Simulation summary

Compound	Case	Functional	Internuclear distance of the cobalt-oxygen bond [angstrom]
gaseous tris(acetylacetonato)cobalt (Co(acac)3)	Co atom (bonded to 6 O), isolated, in vacuum	r²SCAN+rVV10	1.88